Computed values

formula  symmetry  case  method  remark  ionization energy [eV]  measured
monoclinic InSe  C2/m  sheet, 1 layer  PBE+D3(BJ)  -  5.44  -
Li3Zn2SbO6(010)  #12  4.5 Å film  LDA  -  5.83  -
β-Si3N4(0001)  #176  4.4 Å film  PBE0@PBE  -  7.14  -
HfGeTe4  Cmc21  (110) surface, 7.7 Å film  LDA  -  5.03  -
PbSnO2  #99  two-dimensional (2D) nanosheet, 2 layers  LDA  doubtful  5.45  -
SnO2(0001)  #154  12.8 Å film  HSE06@PBE  -  8.79  SnO2 (P42/mnm): ionisation energy = 8.6 eV
Ga2AlP3  I-4m2  (100) surface, 7.7 Å film  PBE+D3(BJ)  -  5.53  -
CaV2O6(110)  #12  6.9 Å film  PBE  -  7.41  -
Sn2ZnO3  -  neutral vacancy on the O sublattice (VO) (next to 1 Sn and 3 Zn) in a sheet, 36-atom cell  HSE06  doubtful  5.20  -
Janus SnSSe  #156  two-dimensional (2D) nanosheet, 2 layers  PBE+D3  doubtful  5.87  -
TiSiC2(10-10)  #186  11.2 Å film  PBE  -  4.83  -
SnSi2Ge3(010)  #44  6.1 Å film, hydrogen-capped  PBE0@PBE  -  4.93  -
Ba2ScTaS6(11-20)  #148  14.1 Å film  WC  -  5.82  -
PbSnSTe(11-20)  #160  8.6 Å film  PBE  -  4.47  -
WSeS  -  two-dimensional (2D) nanosheet  LAK  doubtful  5.21  -
BiSbSeTe2  #10  two-dimensional (2D) nanosheet, 2 layers  r2SCAN+D3(BJ)  -  5.10  -